Simulation summary

Task: estimate the PBEsol result for an ultrathin sheet of VMoS3Te (biaxial strain ε∥ = -1.2%) (remark: doubtful).
Answer: WF 5.84 eV

Task: estimate the PBE result for Ga2InP2As in No. 44.
Answer: G_VRH 39.16 GPa and modulus of elasticity (Hill average) 97.77 GPa

Task: estimate the HSE06@PBE result for LiPO2 in No. 166.
Answer: calculated Eg (direct) 2.557 eV

Q: What does PBEsol give for Ca3MnO4 in C2/m (+1% biaxial strain in the (010) plane)?
A: The d_max from O to its first coordination shell is 2.415 Å and the lattice strain perpendicular to the (010) planes is -0.674 %.

Q: What does PBE+D3(BJ) give for ordered WS1.75Se0.25 in No. 156 ((0001) plane strained biaxially by -1%)?
A: The lattice strain perpendicular to the (0001) planes is 0.340 %.

Q: What does GFN1-xTB (tight binding) give for Pb3CdTe4 in No. 221 ((001) plane strained biaxially by +0.8%)?
A: The mean atomic volume is 30.3 A^3/atom.

Q: What does PBE give for ScGeSbTe4 in No. 119 ((001) plane strained biaxially by +0.75%)?
A: The mean in-plane stress σ∥ (positive = tensile) is 0.946 GPa.

Task: estimate the PBE result for TiHfLaNaO6 in No. 216.
Answer: enthalpy of formation -3.08 eV per atom